We ran rev-vdW-DF2 on SiH3N(CH3)2 on Cp-covered CoSi(100) (mixed Co/Si termination, initially 1.9 Cp ligands per nm²) (A = 1.56 nm²) (remark: it may split as it lands) and found that its shortest N-Si distance (adsorbate N, surface Si) is 2.00 Å, its shortest Si-Co distance (adsorbate Si, surface Co) is 2.20 Å, its shortest Si(adsorbate)–Si(surface) bond length is 2.79 Å, its shortest H-Co distance (adsorbate H, surface Co) is 1.51 Å, its C-N bond length of the adsorbed species is 1.48 Å and its N-Si bond length of the adsorbed species is 1.88 Å. We ran rev-vdW-DF2 on the CH3CH(CH3)NC(CH2)NCH(CH3)CH3 adsorbate on the Co/Si-terminated CoSi2(110) facet and found that its shortest N-Si distance (adsorbate N, surface Si) is 1.91 Å, its shortest N-Co distance (adsorbate N, surface Co) is 2.08 Å, its longest C-C bond length in the adsorbate is 1.53 Å and its longest C–N bond in the adsorbed species is 1.55 Å. When SiH3N(CH3)2 on NiSi(111) with mixed Ni/Si termination and a dmap precoverage of 1.9 per nm² (1.54 nm² cell, dmap: 1-dimethylamino-2-propoxide) is calculated with rev-vdW-DF2 (remark: an adsorbed state may be short-lived; the layer has a lower arrangement that the search missed), the shortest N-Si distance (adsorbate N, surface Si) is 1.96 Å, the shortest Si-Ni distance (adsorbate Si, surface Ni) is 2.31 Å, the shortest Si(adsorbate)–Si(surface) bond length is 2.73 Å, the shortest H-Ni distance (adsorbate H, surface Ni) is 1.54 Å, the C-N bond length of the adsorbed species is 1.49 Å and the N-Si bond length of the adsorbed species is 1.88 Å.